Calculated properties

crystal & space group & system & method & remark & result \\
\hline
Co3NiSb3As5 & Pm & - & PBE & - & mass per unit volume 7.588 g/cc; average nearest-neighbor distance 2.404 angstrom; length of lattice vector a 5.155 angstrom; cell parameter along the b axis 3.403 angstrom; cell length c 12.17 angstrom; cell angle beta (conventional cell) 90.72 degrees \\
Zn2InAl3O8 & R-3m & at 4 GPa & PBE & - & direction-averaged hole mass m$_{h}$ (harmonic mean) 1.868 mₑ \\
Al2 La1 Lu1 O6 & R32 & constrained to the LaScAl$_{2}$O$_{6}$ lattice & r²SCAN+D3(BJ)-ATM & - & theoretical smallest valence-to-conduction band gap at the same k-point 5.495 eV \\
Pt5 Si1 Tl1 & P4/mmm & +1.5% biaxial strain parallel to (001) & PBEsol & - & electronic density of states near the Fermi level (within about 0.2 eV) 0.528 states/eV per atom; strain energy E$_{s}$ 6.889 meV/atom; average in-plane stress (σ$_{xx}$ + σ$_{yy}$)/2 (tensile > 0) 4.376 GPa \\
ordered Si$_{2.75}$Ge$_{0.25}$N$_{4}$ & P1 & - & SevenNet-l3i5+D3(BJ) (machine-learned potential) & - & ΔH$_{f}$ -1.16 eV atom⁻¹ \\
Cr1 Hf1 N3 Zr1 & P3m1 & +0.75% axial strain in the [1$\bar{1}$00] direction & PET-OMat-S (machine-learned potential) & - & volume 10.8 Å3/atom \\
KSrCl3 & P4/mbm & - & PET-OMAD-S (machine-learned potential) & - & volume 32.2 Å3/atom \\
Bi1 Sb1 Se3 & - & freestanding sheet & LDA & without LO-TO splitting & maximum zone-center phonon frequency (no LO-TO splitting) 207 1/cm \\
MgB2TiO6 & R-3 & - & GW (G0W0@PBE) & - & theoretical VBM–CBM gap 5.09 eV \\
PtPdSi2 & Pmc21 & +2% biaxial strain in the (001) plane & PET-OMat-S (machine-learned potential) & - & strain energy E$_{s}$ 7.632 meV/atom; average in-plane stress (σ$_{xx}$ + σ$_{yy}$)/2 (tensile > 0) 3.780 GPa \\
Pt2Mo-type VNi2 & Immm & +2% uniaxial strain along [100], other dimensions held & r2SCAN & - & average nearest-neighbor distance 2.502 angstrom; smallest first-neighbour distance of nickel 2.502 angstrom; maximum first-shell Ni–neighbour separation r$_{max}$ 2.553 angstrom \\
As3 O14 P1 Si2 & P1 & +2% biaxial strain in (001), no Poisson relaxation & PBEsol & - & direction-averaged hole mass m$_{h}$ (harmonic mean) 2.462 mₑ; average in-plane stress (σ$_{xx}$ + σ$_{yy}$)/2 (tensile > 0) 6.591 GPa \\